Computed values

MACE-MPA-0 (machine-learned potential) run on ScZrP2 [R-3m] finished: lowest Γ-point phonon frequency excluding acoustic modes (imaginary reported as negative) = 152.9 cm-1
r2SCAN run on Li3PSe4 [Pmn21] (remark: doubtful) finished: conduction-band effective mass = 0.70 mₑ
MS-B86bl run on SnSi6C3Ge4 [Cm] finished: reflectivity R(λ = 589 nm) = 51.74 %, RI at 589 nm = 4.360, imaginary refractive index (589 nm) = 2.722, RI at 193 nm = 1.395, imaginary refractive index (193 nm) = 2.294
rVV10 run on CS14 [R-3m], at 4.5 gigapascals (remark: without LO-TO splitting) finished: highest Γ-point phonon frequency = 1486 cm-1
PBEsol+D3(BJ) run on ordered Hg0.125Zn0.875S0.875Se0.125 [P3m1] finished: conduction-band effective mass = 0.12 mₑ
SevenNet-l3i5 (machine-learned potential) run on Zr3Nb2Pt [Cmmm] finished: lowest Γ-point phonon frequency excluding acoustic modes (imaginary reported as negative) = 44.27 cm-1
PBEsol0 run on ordered Cd0.4Hg0.6Se [R3m] finished: theoretical direct gap Eg,dir = 0.667 eV
PBEsol run on Cd3SSe2 [P3m1], +3.6% uniaxial strain along [0001], other dimensions held finished: ΔE vs. the undeformed cell = 8.809 meV/atom, uniaxial tensile stress (negative in compression) = 3.056 GPa